Simulation summary

According to LDA, the Cu-Pt-Al compound CuPt$_{3}$Al$_{12}$ (Im$\bar{3}$m, #229) (remark: doubtful: it includes the strain energy of another functional's geometry) has a ΔE$_{mix}$ vs. Pm$\bar{3}$m CuAl$_{3}$ and Pm$\bar{3}$m PtAl$_{3}$ of -4.661 meV atom⁻¹.